Simulation summary

| Crystal | Case | Functional | Remark | Result |
|---|---|---|---|---|
| amorphous In-Ga oxide (In:Ga = 1:2) | O atom (neighbours Ga at 1.90 Å (which has 4 O), Ga at 2.02 Å (6 O), In at 2.08 Å (5 O), In at 2.49 Å (6 O)), defect-free, quenched sample 6, 1 eV broadening, energy scale calibrated to ZnO's measured peak | LAK with a full core hole on r2SCAN geometries | such values missed their lab check; a learned potential made the glass | photon energy at which the O K-edge absorption cross section first reaches 0.25 Mb 532.35 eV; O K-edge XAS centroid (528–548 eV) 538.66 eV; position of the 1st of 3 absorption peaks at the O K edge 534.5 eV; O K-edge absorption peak energy (2nd of 3 peaks) 536.6 eV; photon energy at the 3rd of 3 O K-edge absorption maxima 538.9 eV |
| amorphous indium gallium zinc oxide with an atomic ratio of In:Ga:Zn = 3:2:1 | O atom (neighbours Ga at 1.88 Å (which has 4 O), Ga at 1.88 Å (4 O), Ga at 2.05 Å (5 O)), defect-free, melt-quenched sample 3, broadened by 1 eV, energy scale aligned to the experimental peak of ZnO | r2SCAN with half a core hole | such values missed their lab check; a learned potential made the glass | photon energy at which the O K-edge absorption cross section first reaches 0.25 Mb 532.55 eV; O K-edge XAS centroid (528–548 eV) 539.16 eV; position of the 1st of 2 absorption peaks at the O K edge 536.9 eV; O K-edge absorption peak energy (2nd of 2 peaks) 539.1 eV |